- cubic ZrNbV4 (#216), Hf_Zr center, substitution level 1/4: vdW-DF-cx (remark: doubtful: it includes the strain energy of another functional's geometry) substitution energy E_sub -0.2 eV
- chalcopyrite CuGaTe2 (#122), Al_Cu center, substitution level 1/8: r2SCAN (remark: doubtful) substitution energy E_sub 1.5 eV
- Pt6AgIn (P4/mmm), Ni substituting for Ag, 1 in 4: PBEsol substitution energy E_sub -0.3 eV
- tetragonal RuAl2 (#139), Pd_Ru center, substitution level 1/16: r2SCAN+rVV10 substitution energy E_sub 0.8 eV
- orthorhombic MnAl6, Li_Mn center, substitution level 1/4: PBEsol substitution energy E_sub 1.9 eV
- Al5PAsSb3 (R3m), Ge substituting for Al (next to 3 P and 1 Sb), 1 in 20: PBEsol substitution energy E_sub 1.3 eV
- B3 MgSe, Cr_Mg center, substitution level 1/27: r2SCAN+rVV10 (remark: doubtful: it includes the strain energy of another functional's geometry) substitution energy E_sub 2.6 eV
- monoclinic Cu2HgGeS3Se (#8), Te_Se center, substitution level 1/4: r2SCAN substitution energy E_sub 0.6 eV